| Compound | Case | Method | Remark | Energy change on moving the solute from a substitutional site in bulk RhAl to the most stable segregation site [eV] |
|---|---|---|---|---|
| Sn substituting for Al at the Σ3 (112)[1-10] symmetric tilt grain boundary in CsCl-type RhAl | one solute atom per 0.87 nm² | DFT-PBEsol | not checked against measurements | -0.84 |